* C6H8N2Se2 (space group P2_1/c, no. 14): r2SCAN+D3(BJ) mean first-shell distance at the Se site 2.381 angstrom
* BaCuPO4 (space group I-4, no. 82): HSE06 hybrid DFT (remark: doubtful: it relaxed to a cell whose proportions differ from the given one's by over 8%) effective mass of electrons 0.51 m_0
* Hf2VS6 (space group R-3, no. 148), at a pressure of 2 GPa: vdW-DF2 (remark: doubtful) electronic density of states near the Fermi level (within about 0.2 eV) 0.502 states/eV per atom
* SiSe2 (space group C2/c, no. 15): DFT (PBEsol) hole conductivity effective mass (directional harmonic mean) 2.323 m_0
* Li6PO5Cl (space group F-43m, no. 216): DFT (PBEsol) Poisson's ratio (Hill) 0.352, polycrystalline longitudinal elastic wave velocity vl 6.429 km s⁻¹, polycrystalline shear wave velocity 3.072 km s⁻¹, θD^el 467.5 K
* Na2AlGaSSe3 (space group P1, no. 1): r2SCAN0 calculated band gap 4.48 eV
* Ca2ScBiO6 (space group R-3, no. 148): r2SCAN meta-GGA V/N 13.3 A^3/atom
* Cs2PbF2Cl4 (space group I4/mmm, no. 139): HSE06 hybrid DFT calculated minimum vertical band gap 3.332 eV